Calculated properties

Formula, Symmetry, Method, Shear modulus of elasticity [GPa], E [GPa]
Ta3Ti5Ba3LiO21, Cmc21, DFT-r2SCAN, 83, 212
CuIrLa, Pnma, DFT-r2SCAN, 27, 74
ordered Mg0.5Hg0.25Zn0.25Se, I-42m, DFT-r2SCAN, 19, 51
Pt12Th3Sm, P4/mmm, DFT-r2SCAN, 72, 191
Ga2SiS, I-42d, r²SCAN+rVV10, 41, 103
Hf3NaS6, P-3m1, r²SCAN+rVV10, 30, 74
Cd3In2S6, R3, r²SCAN+rVV10, 15, 39
AlGa3Sc3, Cmcm, DFT-r2SCAN, 58, 143
Pb3CaSe4, Cmmm, r²SCAN+rVV10, 30, 77
barium triselenide, P-421m, DFT-r2SCAN, 20, 51
SnMgTl2Te4, I-42m, r²SCAN+rVV10, 15, 37
ZrCd2O4, C2/m, DFT-r2SCAN, 33, 89